Simulation summary

| formula | space group | case | functional | remark | result | measured |
|---|---|---|---|---|---|---|
| ordered Hf0.25Zr0.75O2 | I-42m | Ta substitutional on Zr (TaZr) (site 2 of 2), 1-in-12 replacement | r2SCAN meta-GGA | - | cell parameter a 5.080 Å; c lattice constant 10.39 Å; average distance from the impurity site to the 4 nearest atoms 2.004 Å; atomic volume change ΔΩ/Ω_0 -0.331 % | - |
| In6HgTe4 | P-1 | - | r2SCAN meta-GGA | - | cell parameter a 6.445 Å; cell parameter along the b axis 6.455 Å; c lattice constant 8.639 Å; crystallographic density D_x 6.744 g/cm3; mean NN distance 2.983 Å; minimum interatomic distance 2.920 Å | - |
| U2AsN2 | P-3m1 | - | DFT (PBEsol) | - | cell parameter a 3.776 Å; c lattice constant 6.643 Å; crystallographic density D_x 11.72 g/cm3; mean NN distance 2.371 Å; minimum interatomic distance 2.238 Å | a = 3.833, c = 6.737 Å (Ce2O2S type) |
| ScZrRuIn | P4mm | - | r2SCAN meta-GGA | - | cell parameter a 3.247 Å; c lattice constant 7.395 Å | - |
| tetragonal LaVO4 | I41/amd | Au substituting for V, 1 in 6 | HSE06 hybrid DFT | - | cell parameter a 7.459 Å; c lattice constant 6.590 Å; average distance from the impurity site to the 4 nearest atoms 1.911 Å; atomic volume change ΔΩ/Ω_0 1.029 % | - |
| strontium dialuminate (SrAl4O7) | C2/c | Y substitutional on Sr (YSr), 1-in-4 replacement | r2SCAN meta-GGA | - | cell parameter a 13.04 Å; cell parameter along the b axis 9.004 Å; c lattice constant 5.527 Å; average distance from the impurity site to the 7 nearest atoms 2.443 Å; atomic volume change ΔΩ/Ω_0 -1.090 % | - |
| pyrite-type lead dioxide | - | In substitutional on Pb (InPb), 1-in-8 replacement | r2SCAN meta-GGA | - | cell parameter a 5.356 Å; average distance from the impurity site to the 6 nearest atoms 2.189 Å; atomic volume change ΔΩ/Ω_0 -0.583 % | - |
| Hg2Zn3Se5 | Cm | Cl substituting for Se (site 2 of 5), 1 in 15 | r2SCAN meta-GGA | - | cell parameter a 13.87 Å; cell parameter along the b axis 4.119 Å; c lattice constant 10.28 Å; average distance from the impurity site to the 4 nearest atoms 2.753 Å; atomic volume change ΔΩ/Ω_0 1.433 % | - |
| La5Si3O | Fmmm | F substitutional on O (FO), 1-in-4 replacement | r2SCAN meta-GGA | doubtful: the cells may differ in a second way, such as a distortion that only some of them made, so their differences needn't come from the stated change | cell parameter a 11.45 Å; cell parameter along the b axis 11.47 Å; c lattice constant 14.32 Å | - |
| HfZr2NbN4 | P4/mmm | - | r2SCAN meta-GGA | - | cell parameter a 3.202 Å; c lattice constant 9.074 Å | - |
| LiTiFePt | F-43m | Sc substitutional on Ti (ScTi), 1-in-8 replacement | DFT (PBEsol) | - | cell parameter a 5.914 Å; average distance from the impurity site to the 8 nearest atoms 2.631 Å; atomic volume change ΔΩ/Ω_0 1.753 % | - |
| Sr3Pd4Sb4 | Pmmm | - | r2SCAN meta-GGA | - | cell parameter a 4.512 Å; cell parameter along the b axis 4.631 Å; c lattice constant 13.44 Å | - |